- O3-NaScO2 in R-3m, (11-20) surface, 6.3 Å film: RPBE E_vac − E_VBM 4.19 eV
- NbS₂, neutral niobium monovacancy in a sheet, 36 atoms per supercell: r2SCAN+SOC near-Fermi-level density of states (DOS, window half-width ≈ 0.4 eV) 0.558 states/eV per atom